Zn3BN3 [P21/c, No. 14]; DFT (r2SCAN); crystallographic density Dx: 5.54 g cm⁻³; energy relative to competing phases: 208 meV atom⁻¹; E_coh: 3.77 eV per atom
LuYVMnC3 [Cm, No. 8]; DFT (r2SCAN); crystallographic density Dx: 7.09 g cm⁻³; energy relative to competing phases: 35 meV atom⁻¹; E_coh: 6.06 eV per atom; total DOS at the Fermi energy: 0.23 per eV per atom
HoGaBr6 [C2/c, No. 15]; r²SCAN+rVV10; crystallographic density Dx: 4.16 g cm⁻³; energy relative to competing phases: 24 meV atom⁻¹
LaCu3O6 [P-1, No. 2]; DFT (r2SCAN); crystallographic density Dx: 5.73 g cm⁻³; energy relative to competing phases: 62 meV atom⁻¹; E_coh: 4.66 eV per atom